First-principles data

Calculations on the (001) surface plane of karrooite (MgTi2O5) (15.0-Å-thick slab) with GGA-PBE yield a CBM depth below vacuum of 3.8 eV.

With GGA-PBE, we obtain for YGaO3(001) surface (C2/m) (6.0-Å-thick slab) a CBM depth below vacuum of 4.1 eV.

Calculations on the (311) surface of cubic SrF2 (Fm-3m) (10.4 Å film) with GGA-PBE yield a CBM depth below vacuum of 1.5 eV.

With GGA-PBE, we obtain for rock salt PbS(001) surface (Fm-3m) (14.6-Å-thick slab) a CBM depth below vacuum of 3.3 eV. Experimentally, PbS (Fm-3m) has an electron affinity of 4.6 eV (300 K).